Within PBEsol, the band of the Sn-H stretch of SnH3 bonded to Si (one mode per cell) at the reacting site after the step SnH4(g) → SnH3* + H* (at two bonded surface atoms (bare Si and bare Si)) on otherwise hydrogen-terminated Si(110) surface (1.3 nm² cell) (remark: the product may have lower forms) is found to have a harmonic frequency of 1878 cm-1.

The band of the bend of OH bonded to Zn (one mode per cell) at the reacting site before the step Zn-O-H* + HfCl4 → Zn-O-HfCl3* + HCl (earlier: ZnMe2 binds at O-H and loses Me as CH4, then H2O replaces the grafted group's Me with OH, releasing CH4) on SiO2(101) (α-cristobalite, 4.9 single silanols/nm²) (1.6 nm² cell) was studied in rev-vdW-DF2 (remark: such values missed their lab check in r2SCAN+rVV10), where its harmonic frequency equals 790 cm-1.

A defect pair of a vacancy on the Hf sublattice and H in an interstitial position in HfO2 [Pca2_1] (charge -1, C1 symmetry, local vibrational mode: the highest of 3, mainly a stretch of O-H) was studied in HSE06 at r2SCAN's lattice, where its harmonic vibrational frequency equals 3600 cm-1.

The band of the rock of NH2 bonded to Si (the 2nd highest in wavenumber of 3 such; one mode per cell) at the reacting site before the step N-H* + N-Hf(NH2)3* → (N)2Hf(NH2)2* + NH3 (earlier: HfCl4 binds at N-H and loses Cl as HCl, then NH3 replaces the grafted group's Cl with NH2, releasing HCl (three times)) on (0001) face of beta-Si3N4 carrying 6.0 NH2 sites and 6.0 NH sites per nm² (1.5 nm² cell) was studied in rev-vdW-DF2 (remark: such values missed their lab check in r2SCAN+rVV10), where its harmonic frequency equals 922 cm-1.